DFT results

compound; system; functional; remark; energy of adsorption, negative when adsorption is favorable [eV]
(3-aminopropyl)triethoxysilane adsorbed on dried amorphous SiO2, with strained, exposed Si and 1.4 free OH per nm²; intact molecule, surface coverage 0.69 nm^-2; RPBE-D3//r²SCAN+rVV10; "the same calculation in r2SCAN+rVV10 missed its lab check; one small patch, and a learned potential made the glass; the surface is metastable, as it has a lower form"; -2.44
H₂O adsorbate on a fluorinated m-HfO₂(1̄11) slab, 18.3 F atoms/nm²; intact molecule, surface coverage 0.76 nm^-2; RPA+rSE@PBEsol//r²SCAN+rVV10; "not checked against measurements; the surface is metastable, as it has a lower form; a bond of the surface opens"; -1.11
thiophene adsorbed on amorphous Al2O3 with 7.2 OH per nm²; intact molecule, surface coverage 0.90 nm^-2; r²SCAN+rVV10; "not checked against measurements; one small patch, and a learned potential made the glass; the surface is metastable, as it has a lower form; a bond of the surface opens"; -0.73